Computed values

Within SevenNet-l3i5 (machine-learned potential), PbSeTeZn (#156) is found to have a C11 of 48.06 GPa, a C12 of 20.93 GPa, a C13 of 19.21 GPa, a C33 of 54.35 GPa and a C44 of 0.00 GPa.
Cd3Pd (#221) was studied in PET-OMat-S (machine-learned potential), where its C11 equals 78.82 GPa, its C12 equals 80.21 GPa and its C44 equals 31.25 GPa.